DFT results

Task: estimate the scalar-relativistic LDA result for the iridium–lead neutral-atom pair in isolation (state: lowest found, energy reference: free atoms) (remark: not checked against measurements).
Answer: two-body interaction energy at 0.45 Å separation 8196.7 eV, two-body interaction energy at 0.5 Å separation 5690.8 eV, two-body interaction energy at 0.6 Å separation 2970.3 eV, two-body interaction energy at 0.7 Å separation 1667.0 eV, two-body interaction energy at 0.8 Å separation 976.1 eV and two-body interaction energy at 0.9 Å separation 591.4 eV

Task: estimate the scalar-relativistic ωB97M-V result for the boron–palladium neutral-atom pair in isolation (state: lowest found, energy reference: free atoms) (remark: not checked against measurements).
Answer: two-body interaction energy at 0.9 Å separation 51.79 eV, two-body interaction energy at 1 Å separation 28.43 eV, two-body interaction energy at 1.1 Å separation 14.95 eV, two-body interaction energy at 1.2 Å separation 7.026 eV, two-body interaction energy at 1.3 Å separation 2.319 eV and two-body interaction energy at 1.4 Å separation -0.455 eV

Q: What does scalar-relativistic CCSD(T) give for the Fe–Fe pair (neutral atoms, isolated) (state: lowest found, energy reference: free atoms) (remark: not checked against measurements)?
A: The two-body interaction energy at 0.25 Å separation is 7371.2 eV, the two-body interaction energy at 0.3 Å separation is 4739.0 eV, the two-body interaction energy at 0.35 Å separation is 3217.8 eV, the two-body interaction energy at 0.4 Å separation is 2283.8 eV, the two-body interaction energy at 0.45 Å separation is 1596.7 eV and the two-body interaction energy at 0.5 Å separation is 1108.6 eV.

Task: estimate the scalar-relativistic Hartree-Fock result for an isolated pair of neutral Cu and Lu atoms (lowest electronic state found, relative to the separate atoms) (remark: not checked against measurements).
Answer: two-body interaction energy at 1.4 Å separation 22.45 eV, two-body interaction energy at 1.5 Å separation 14.85 eV, two-body interaction energy at 1.6 Å separation 10.08 eV, two-body interaction energy at 1.8 Å separation 4.964 eV, two-body interaction energy at 2 Å separation 2.467 eV and two-body interaction energy at 2.2 Å separation 1.047 eV

Q: What does scalar-relativistic ωB97M-V give for the magnesium–manganese neutral-atom pair in isolation (state: lowest found, energy reference: free atoms) (remark: not checked against measurements)?
A: The two-body interaction energy at 0.15 Å separation is 10316.5 eV, the two-body interaction energy at 0.2 Å separation is 5880.0 eV, the two-body interaction energy at 0.25 Å separation is 3710.1 eV, the two-body interaction energy at 0.3 Å separation is 2523.2 eV, the two-body interaction energy at 0.35 Å separation is 1714.4 eV and the two-body interaction energy at 0.4 Å separation is 1185.8 eV.

Q: What does scalar-relativistic PBE0 give for the titanium–niobium neutral-atom pair in isolation (state: lowest found, energy reference: free atoms) (remark: not checked against measurements)?
A: The two-body interaction energy at 0.6 Å separation is 878.3 eV, the two-body interaction energy at 0.7 Å separation is 519.9 eV, the two-body interaction energy at 0.8 Å separation is 302.8 eV, the two-body interaction energy at 0.9 Å separation is 178.4 eV, the two-body interaction energy at 1 Å separation is 108.2 eV and the two-body interaction energy at 1.1 Å separation is 65.04 eV.

Q: What does scalar-relativistic LDA give for the nitrogen–antimony neutral-atom pair in isolation (state: lowest found, energy reference: free atoms) (remark: not checked against measurements)?
A: The two-body interaction energy at 1 Å separation is 60.22 eV, the two-body interaction energy at 1.1 Å separation is 35.51 eV, the two-body interaction energy at 1.2 Å separation is 19.14 eV, the two-body interaction energy at 1.3 Å separation is 8.616 eV, the two-body interaction energy at 1.4 Å separation is 2.093 eV and the two-body interaction energy at 1.5 Å separation is -1.767 eV.

Q: What does scalar-relativistic CCSD(T) give for the Sr–Sr pair (neutral atoms, isolated) (state: lowest found, energy reference: free atoms) (remark: not checked against measurements)?
A: The two-body interaction energy at 1.6 Å separation is 28.10 eV, the two-body interaction energy at 1.8 Å separation is 15.79 eV, the two-body interaction energy at 2 Å separation is 9.387 eV, the two-body interaction energy at 2.2 Å separation is 5.993 eV, the two-body interaction energy at 2.4 Å separation is 4.189 eV and the two-body interaction energy at 2.6 Å separation is 3.176 eV.

Task: estimate the scalar-relativistic LDA result for an isolated pair of neutral Te and Hf atoms (lowest electronic state found, relative to the separate atoms) (remark: not checked against measurements).
Answer: two-body interaction energy at 0.9 Å separation 444.7 eV and two-body interaction energy at 1 Å separation 283.6 eV

Task: estimate the scalar-relativistic CCSD(T) result for the rubidium–niobium neutral-atom pair in isolation (state: lowest found, energy reference: free atoms) (remark: not checked against measurements).
Answer: two-body interaction energy at 0.4 Å separation 4438.1 eV, two-body interaction energy at 0.45 Å separation 3238.5 eV, two-body interaction energy at 0.5 Å separation 2315.3 eV, two-body interaction energy at 0.6 Å separation 1257.4 eV, two-body interaction energy at 0.7 Å separation 749.4 eV and two-body interaction energy at 0.8 Å separation 474.7 eV

Task: estimate the scalar-relativistic CCSD(T) result for an isolated pair of neutral Kr and Hf atoms (lowest electronic state found, relative to the separate atoms) (remark: not checked against measurements; lacks spin-orbit coupling, which matters here).
Answer: two-body interaction energy at 3 Å separation 0.280 eV, two-body interaction energy at 3.25 Å separation 0.150 eV and two-body interaction energy at 3.5 Å separation 0.071 eV

Q: What does scalar-relativistic CCSD(T) give for the chlorine–silver neutral-atom pair in isolation (state: lowest found, energy reference: free atoms) (remark: not checked against measurements)?
A: The two-body interaction energy at 0.7 Å separation is 508.6 eV, the two-body interaction energy at 0.8 Å separation is 300.2 eV, the two-body interaction energy at 0.9 Å separation is 179.7 eV, the two-body interaction energy at 1 Å separation is 110.6 eV, the two-body interaction energy at 1.1 Å separation is 69.73 eV and the two-body interaction energy at 1.2 Å separation is 44.48 eV.

Q: What does scalar-relativistic PBE0 give for the helium–rhenium neutral-atom pair in isolation (state: lowest found, energy reference: free atoms) (remark: not checked against measurements; lacks spin-orbit coupling, which matters here)?
A: The two-body interaction energy at 1.2 Å separation is 8.417 eV, the two-body interaction energy at 1.3 Å separation is 5.695 eV, the two-body interaction energy at 1.4 Å separation is 4.125 eV, the two-body interaction energy at 1.5 Å separation is 3.262 eV, the two-body interaction energy at 1.6 Å separation is 2.404 eV and the two-body interaction energy at 1.8 Å separation is 1.408 eV.

Q: What does scalar-relativistic r2SCAN give for the boron–bismuth neutral-atom pair in isolation (state: lowest found, energy reference: free atoms) (remark: not checked against measurements; lacks spin-orbit coupling, which matters here)?
A: The two-body interaction energy at 0.8 Å separation is 146.4 eV, the two-body interaction energy at 0.9 Å separation is 91.69 eV, the two-body interaction energy at 1 Å separation is 58.54 eV, the two-body interaction energy at 1.1 Å separation is 37.60 eV, the two-body interaction energy at 1.2 Å separation is 23.92 eV and the two-body interaction energy at 1.3 Å separation is 14.78 eV.

Q: What does scalar-relativistic CCSD(T) give for the carbon–gold neutral-atom pair in isolation (state: lowest found, energy reference: free atoms) (remark: not checked against measurements)?
A: The two-body interaction energy at 0.5 Å separation is 748.8 eV, the two-body interaction energy at 0.6 Å separation is 420.8 eV, the two-body interaction energy at 0.7 Å separation is 238.1 eV, the two-body interaction energy at 0.8 Å separation is 136.3 eV, the two-body interaction energy at 0.9 Å separation is 79.03 eV and the two-body interaction energy at 1 Å separation is 46.02 eV.

Task: estimate the scalar-relativistic r2SCAN result for the zinc–krypton neutral-atom pair in isolation (state: lowest found, energy reference: free atoms) (remark: not checked against measurements).
Answer: two-body interaction energy at 2 Å separation 3.084 eV, two-body interaction energy at 2.2 Å separation 1.729 eV, two-body interaction energy at 2.4 Å separation 0.990 eV, two-body interaction energy at 2.6 Å separation 0.568 eV, two-body interaction energy at 2.8 Å separation 0.322 eV and two-body interaction energy at 3 Å separation 0.178 eV